compound & space group & system & method & remark & work function [eV] \\
\hline
(100) MgMnPd$_{6}$ surface & #107 & 3.9 Å film & r2SCAN & - & 4.63 \\
(11$\bar{2}$0) AgCu$_{3}$ surface & #166 & 6.6 Å film & BEEF-vdW & - & 4.44 \\
(100) VZnGa$_{2}$ surface & #119 & 7.3 Å film & HSE06 & doubtful: the cells may be in different spin or electronic states, so their differences needn't come from the stated change & 4.25 \\
RhAuIn4 & - & (101) film, about 7 Å thick ({111} on the underlying cubic axes), with Ga for the outermost In & HSE06 & - & 4.14 \\
(001) PdNi$_{2}$Sn$_{4}$ surface & #12 & 10.1 Å film & HSE06 & - & 4.35 \\
Pt$_{2}$ZnGa$_{2}$ & - & thin film exposing the (100) face, about 14 Å thick (on the ordered crystal's own axes) & LDA & - & 4.96 \\
MnNi$_{2}$Al$_{3}$ & - & thin film exposing the (110) face, about 8 Å thick, with In for the outermost Al & HSEsol & - & 4.36 \\
(110) Sc$_{3}$Ru$_{2}$Cu surface & #123 & 4.5 Å film & PBEsol & - & 3.89 \\